| Formula | Space group | System | Functional | Result |
|---|---|---|---|---|
| α-quartz germanium dioxide | - | lithium substitutional on germanium (LiGe) | DFT-r2SCAN | Q_Bader(Li), q = -3 0.91 e |
| (100) LiF surface | - | top Li atom (originally bonded to 5 F) carrying 1 PEt3, 1.18 nm² cell | r²SCAN+rVV10 | atomic charge of Li from Bader analysis 0.91 e; total net charge on the ligands (Bader) 0.02 e; displacement of the Li atom toward the vacuum 0.16 Å; shortest Li-surface bond distance, d_min 2.01 Å; number of remaining Li–surface bonds 5 |
| ordered Ga0.25Al0.75P | P-43m | lithium substitutional on aluminum (LiAl), an ordered alloy | DFT-r2SCAN | Q_Bader(Li), q = +4 0.87 e; Q_Bader(Li), q = -2 0.85 e |
| cristobalite-like germanium diselenide | I-42d | interstitial lithium (Li_i) | r²SCAN+rVV10 | Q_Bader(Li), q = +1 0.88 e |